Computed values

When an M-phase (P21/c) Hf₀.₅Zr₀.₅O₂ (011) film with 8 layers of metal ions and vacuum on both sides (Hf/Zr alternating plane by plane, after adsorption of 1 HCl per side per 38 Å² cell) is calculated with r2SCAN on r2SCAN+rVV10 geometries (remark: not checked against measurements), the surface formation energy (mean of both faces, relative to the crystal and free HCl at 0 K) is 0.5 J/m², the relative energy (references: bulk monoclinic P21/c and free HCl, 0 K) is 147.6 meV per cation and the adsorption energy per HCl relative to the bare film (negative if favorable) is -2.729 eV.